Calculated properties

Within r²SCAN+rVV10, intermetallic Ba4Pd3 (I-43d) is found to have a near-Fermi-level density of states (DOS, window half-width ≈ 0.4 eV) of 0.556 states/eV per atom.
anti-CdI2-type tantalum hemicarbide was studied in r2SCAN, where its near-Fermi-level density of states (DOS, window half-width ≈ 0.4 eV) equals 0.246 states/eV per atom.
intermetallic La3Y2Sn3 (P63/mcm) was studied in r2SCAN, where its near-Fermi-level density of states (DOS, window half-width ≈ 0.4 eV) equals 0.856 states/eV per atom.
CrB-type YSi (Cmcm) was studied in HISS, where its near-Fermi-level density of states (DOS, window half-width ≈ 0.4 eV) equals 0.398 states/eV per atom.
Within r2SCAN, Pd on the Ag site (Pd(Ag)) in intermetallic Ba3Au3Ag2 (P21/m) (1 in 8) is found to have a near-Fermi-level density of states (DOS, window half-width ≈ 0.4 eV) of 0.423 states/eV per atom.
Within PBEsol, a neutral Ru antisite on the Cu site (Ru(Cu)) (site 3 of 3) in intermetallic RuCu3Zn4 (P4/mmm) (32-atom cell) is found to have a near-Fermi-level density of states (DOS, window half-width ≈ 0.4 eV) of 0.396 states/eV per atom.
Within r²SCAN+rVV10, Zn on the Cu site (Zn(Cu)) (next to 8 Al and 2 Ru) in intermetallic RuIrCu2Al8 (P422) (1 in 8) is found to have a near-Fermi-level density of states (DOS, window half-width ≈ 0.4 eV) of 0.404 states/eV per atom.
Within vdW-DF, N substituting for O in Y4O (Pm-3m) (1 in 8) is found to have a near-Fermi-level density of states (DOS, window half-width ≈ 0.4 eV) of 1.194 states/eV per atom.
Within HSE06, a neutral missing Ag atom (V(Ag)) (site 1 of 3) in intermetallic AuAg5Zn6 (P-1) (24-atom cell) (remark: doubtful: the k-mesh, or the interpolation on it, may be too coarse) is found to have a near-Fermi-level density of states (DOS, window half-width ≈ 0.4 eV) of 0.229 states/eV per atom.
Within HSE06, Ga2Al2N3As (P1) is found to have a near-Fermi-level density of states (DOS, window half-width ≈ 0.4 eV) of 0.030 states/eV per atom.
Within PBEsol, Hg on the Zn site (Hg(Zn)) in iron zinc oxide (FeZnO3) (R-3) (1 in 8) is found to have a near-Fermi-level density of states (DOS, window half-width ≈ 0.4 eV) of 0.518 states/eV per atom, a spin polarization ratio near the Fermi energy of -95.83 %, a net magnetic moment of the simulation cell (spin only) of 16 Bohr magnetons and a maximum local spin moment of 1.594 Bohr magnetons.
A neutral B interstitial in Cu9Zn2Ge (P4/mmm) (48-atom cell) was studied in r2SCAN, where its near-Fermi-level density of states (DOS, window half-width ≈ 0.4 eV) equals 0.251 states/eV per atom.